Computed values

Within DFT-HSE06, BaCuGaP2 (P2_1/c) is found to have a net magnetic moment μ of 0.0 Bohr magnetons per atom.
GaNiS4Sb (R-3m) was studied in r2SCAN+rVV10, where its net magnetic moment μ equals 0.0 Bohr magnetons per atom.
ScC3N5 (Imm2) was studied in r2SCAN+rVV10, where its net magnetic moment μ equals 0.0 Bohr magnetons per atom.
CoHf2Mn (Fm-3m) was studied in DFT-r2SCAN, where its net magnetic moment μ equals 0.0 Bohr magnetons per atom.